- La2Ni2Ge [C2/c]: r2SCAN meta-GGA unscreened plasma energy of free electrons 1.81 eV, least unscreened plasma energy over polarisations 1.43 eV, lowest plasmon 13.05 eV, sunlight absorbed by an opaque piece 44 %, daylight through a 10 nm film 20 %, width of hyperbolic range 0.00 eV
- AgSn3Se4 [Cmmm, orthorhombic]: r2SCAN+rVV10 unscreened plasma energy of free electrons 3.65 eV, least unscreened plasma energy over polarisations 3.49 eV, lowest plasmon 15.63 eV, sunlight absorbed by an opaque piece 49 %, daylight through a 10 nm film 18 %, width of hyperbolic range 0.00 eV
- Ba2LaMg9 [R-3m]: r2SCAN meta-GGA unscreened plasma energy of free electrons 3.13 eV, least unscreened plasma energy over polarisations 2.97 eV, lowest plasmon 9.46 eV, plasmonic quality −ε1/ε2 at 633 nm 0.70, sunlight absorbed by an opaque piece 33 %, daylight through a 10 nm film 34 %
- Hf4PtGe [P4/mcc, tetragonal]: r2SCAN meta-GGA unscreened plasma energy of free electrons 2.96 eV, least unscreened plasma energy over polarisations 2.12 eV, lowest plasmon 15.95 eV, sunlight absorbed by an opaque piece 44 %, daylight through a 10 nm film 26 %, width of hyperbolic range 0.00 eV
- Ca2IrPtSn4 [Amm2, orthorhombic]: r2SCAN meta-GGA unscreened plasma energy of free electrons 4.04 eV, least unscreened plasma energy over polarisations 3.69 eV, lowest plasmon 13.64 eV, sunlight absorbed by an opaque piece 46 %, daylight through a 10 nm film 26 %, width of hyperbolic range 0.00 eV
- Ca2Ga5Sn [Cmcm, orthorhombic]: r2SCAN meta-GGA unscreened plasma energy of free electrons 3.31 eV, least unscreened plasma energy over polarisations 2.92 eV, lowest plasmon 13.27 eV, sunlight absorbed by an opaque piece 39 %, daylight through a 10 nm film 15 %, width of hyperbolic range 0.00 eV
- Ti6C5 [C2/m, monoclinic]: r2SCAN meta-GGA unscreened plasma energy of free electrons 3.44 eV, least unscreened plasma energy over polarisations 3.16 eV, lowest plasmon 11.68 eV, sunlight absorbed by an opaque piece 51 %, daylight through a 10 nm film 25 %, width of hyperbolic range 0.00 eV
- Sr2La3Si7 [P-62m, hexagonal]: r2SCAN meta-GGA unscreened plasma energy of free electrons 2.17 eV, least unscreened plasma energy over polarisations 1.32 eV, lowest plasmon 13.27 eV, sunlight absorbed by an opaque piece 50 %, daylight through a 10 nm film 26 %, width of hyperbolic range 0.00 eV
- Sc4RhZnGa2 [R-3m, rhombohedral]: r2SCAN meta-GGA unscreened plasma energy of free electrons 3.59 eV, least unscreened plasma energy over polarisations 3.51 eV, lowest plasmon 13.57 eV, sunlight absorbed by an opaque piece 47 %, daylight through a 10 nm film 30 %, width of hyperbolic range 0.00 eV
- Pd2Au [Immm]: r2SCAN meta-GGA unscreened plasma energy of free electrons 6.11 eV, least unscreened plasma energy over polarisations 5.87 eV, plasmonic quality −ε1/ε2 at 633 nm 0.61, sunlight absorbed by an opaque piece 31 %, daylight through a 10 nm film 26 %, width of hyperbolic range 0.00 eV
- CaMgPt2P2 [Pmc2_1, orthorhombic]: r2SCAN meta-GGA unscreened plasma energy of free electrons 1.88 eV, least unscreened plasma energy over polarisations 1.36 eV, lowest plasmon 14.90 eV, interband onset 0.38 eV, sunlight absorbed by an opaque piece 59 %, daylight through a 10 nm film 25 %
- Ti4Co5In [P4/mmm, tetragonal]: r2SCAN meta-GGA unscreened plasma energy of free electrons 3.46 eV, least unscreened plasma energy over polarisations 2.31 eV, lowest plasmon 15.08 eV, sunlight absorbed by an opaque piece 48 %, daylight through a 10 nm film 19 %, width of hyperbolic range 0.00 eV
- Mg2Pd3Au3 [Pmmm, orthorhombic]: r2SCAN meta-GGA unscreened plasma energy of free electrons 5.45 eV, least unscreened plasma energy over polarisations 4.94 eV, plasmonic quality −ε1/ε2 at 633 nm 0.48, sunlight absorbed by an opaque piece 36 %, daylight through a 10 nm film 24 %, width of hyperbolic range 0.00 eV
- Ca2Ag5Zn2Al [P4/mbm, tetragonal]: r2SCAN meta-GGA unscreened plasma energy of free electrons 5.26 eV, least unscreened plasma energy over polarisations 4.08 eV, lowest plasmon 9.26 eV, plasmonic quality −ε1/ε2 at 633 nm 2.1, sunlight absorbed by an opaque piece 18 %, daylight through a 10 nm film 40 %
- Ba2W2N5 [C2/m, monoclinic]: r2SCAN meta-GGA unscreened plasma energy of free electrons 1.65 eV, least unscreened plasma energy over polarisations 0.20 eV, lowest plasmon 0.97 eV, interband onset 0.97 eV, width of clear window above plasmon 0.00 eV, sunlight absorbed by an opaque piece 73 %
- Ba2RhCuGa6 [R-3m, rhombohedral]: r2SCAN meta-GGA unscreened plasma energy of free electrons 3.03 eV, least unscreened plasma energy over polarisations 2.85 eV, lowest plasmon 11.91 eV, sunlight absorbed by an opaque piece 41 %, daylight through a 10 nm film 20 %, width of hyperbolic range 0.00 eV
- Y2GaAlC [P4/mmm]: r2SCAN meta-GGA unscreened plasma energy of free electrons 3.14 eV, lowest plasmon 14.60 eV, plasmonic quality −ε1/ε2 at 633 nm 0.14, sunlight absorbed by an opaque piece 44 %, daylight through a 10 nm film 22 %, width of hyperbolic range 0.00 eV
- ScCu6In6 [Immm, orthorhombic]: r2SCAN meta-GGA unscreened plasma energy of free electrons 5.15 eV, least unscreened plasma energy over polarisations 4.91 eV, lowest plasmon 12.26 eV, sunlight absorbed by an opaque piece 34 %, daylight through a 10 nm film 14 %, width of hyperbolic range 0.00 eV
- NiIr5Ga6 [P2/m, monoclinic]: r2SCAN meta-GGA unscreened plasma energy of free electrons 5.14 eV, least unscreened plasma energy over polarisations 4.04 eV, lowest plasmon 20.48 eV, plasmonic quality −ε1/ε2 at 633 nm 0.01, sunlight absorbed by an opaque piece 42 %, daylight through a 10 nm film 32 %
- ScZr2AlC [P4/mmm, tetragonal]: r2SCAN meta-GGA unscreened plasma energy of free electrons 3.77 eV, least unscreened plasma energy over polarisations 3.68 eV, lowest plasmon 15.79 eV, sunlight absorbed by an opaque piece 52 %, daylight through a 10 nm film 18 %, width of hyperbolic range 0.00 eV
- La3Rh3Bi4 [I-43d, cubic]: r2SCAN+rVV10 unscreened plasma energy of free electrons 1.08 eV, lowest plasmon 13.00 eV, sunlight absorbed by an opaque piece 49 %, daylight through a 10 nm film 35 %, mean interband ε2 from 800 to 2500 nm 36
- La2MgPt3Zn4 [P-4m2, tetragonal]: r2SCAN meta-GGA unscreened plasma energy of free electrons 4.11 eV, least unscreened plasma energy over polarisations 2.82 eV, lowest plasmon 12.26 eV, plasmonic quality −ε1/ε2 at 633 nm 0.65, sunlight absorbed by an opaque piece 36 %, daylight through a 10 nm film 36 %
- MgNi4Al3 [P4/mmm]: r2SCAN meta-GGA unscreened plasma energy of free electrons 6.00 eV, least unscreened plasma energy over polarisations 4.74 eV, lowest plasmon 17.31 eV, plasmonic quality −ε1/ε2 at 633 nm 0.15, sunlight absorbed by an opaque piece 37 %, daylight through a 10 nm film 40 %
- V2PtN [P63/mmc]: r2SCAN meta-GGA unscreened plasma energy of free electrons 4.77 eV, least unscreened plasma energy over polarisations 4.04 eV, lowest plasmon 11.81 eV, sunlight absorbed by an opaque piece 35 %, daylight through a 10 nm film 14 %, width of hyperbolic range 0.00 eV
- CaCu6O8 [Fm-3m, cubic]: r2SCAN meta-GGA unscreened plasma energy of free electrons 1.46 eV, sunlight absorbed by an opaque piece 70 %, daylight through a 10 nm film 66 %, mean interband ε2 from 800 to 2500 nm 10
- Ti4C2SeS [P-6m2, hexagonal]: r2SCAN meta-GGA unscreened plasma energy of free electrons 2.55 eV, least unscreened plasma energy over polarisations 2.26 eV, lowest plasmon 9.21 eV, sunlight absorbed by an opaque piece 48 %, daylight through a 10 nm film 36 %, width of hyperbolic range 0.00 eV
- Mn7AuN2 [P4/mmm, tetragonal]: r2SCAN meta-GGA unscreened plasma energy of free electrons 3.08 eV, least unscreened plasma energy over polarisations 3.03 eV, lowest plasmon 12.27 eV, sunlight absorbed by an opaque piece 53 %, daylight through a 10 nm film 29 %, width of hyperbolic range 0.00 eV
- W2Cr3Si [R-3m]: r2SCAN meta-GGA unscreened plasma energy of free electrons 3.50 eV, least unscreened plasma energy over polarisations 3.11 eV, sunlight absorbed by an opaque piece 39 %, daylight through a 10 nm film 17 %, width of hyperbolic range 0.00 eV, mean interband ε2 from 800 to 2500 nm 46
- Zr5GaBi3 [P6_3/mcm, hexagonal]: r2SCAN meta-GGA unscreened plasma energy of free electrons 2.22 eV, least unscreened plasma energy over polarisations 2.07 eV, lowest plasmon 16.82 eV, sunlight absorbed by an opaque piece 44 %, daylight through a 10 nm film 26 %, width of hyperbolic range 0.00 eV
- HfNbGa2 [Amm2, orthorhombic]: r2SCAN meta-GGA unscreened plasma energy of free electrons 4.12 eV, least unscreened plasma energy over polarisations 3.80 eV, lowest plasmon 17.27 eV, sunlight absorbed by an opaque piece 49 %, daylight through a 10 nm film 28 %, width of hyperbolic range 0.00 eV
- Sc5NbC4 [C2/m, monoclinic]: r2SCAN meta-GGA unscreened plasma energy of free electrons 1.99 eV, least unscreened plasma energy over polarisations 1.49 eV, lowest plasmon 12.73 eV, plasmonic quality −ε1/ε2 at 633 nm 0.08, sunlight absorbed by an opaque piece 53 %, daylight through a 10 nm film 38 %
- Sc4NiPt2Zn [R-3m, rhombohedral]: r2SCAN meta-GGA unscreened plasma energy of free electrons 4.93 eV, least unscreened plasma energy over polarisations 4.74 eV, lowest plasmon 13.01 eV, plasmonic quality −ε1/ε2 at 633 nm 0.32, sunlight absorbed by an opaque piece 41 %, daylight through a 10 nm film 52 %